Computed values

AuCu8 in I4/mmm by r2SCAN+SOC → formation energy -0.02 eV per atom
MnNi2Al3 in P4/mmm by DFT (r2SCAN) (remark: not the ground state; doubtful) → volume 12.4 Å³ per atom
K2CdSiTe4 in Fmm2, +0.75% (010) biaxial strain by DFT (PBEsol) → calculated band gap 0.61 eV
Ga3Al3N4As2 in P3m1, in the unit cell of Ga3Al3N4P2 by DFT (PBEsol) → density of states within about 0.4 eV of the Fermi level 0.133 states/eV per atom
NbPd4Au3 in I4/mmm by PET-OMat-S (machine-learned potential) → formation energy -0.25 eV per atom
MoO2 in Pa-3 by r2SCAN-L → density of states within about 0.4 eV of the Fermi level 0.263 states/eV per atom, spin polarisation near the Fermi level 89.20 %, largest spin moment on one atom 1.884 μB
LiLuNiPb in F-43m, +1% (001) biaxial strain by MACE-MPA-0+D3(BJ) (machine-learned potential) → energy relative to the unstrained cell 1.828 meV/atom, mean in-plane stress, positive in tension 1.726 GPa
LaCuN3 in R-3m, in the unit cell of LaCuO3 by LAK → calculated band gap 0.00 eV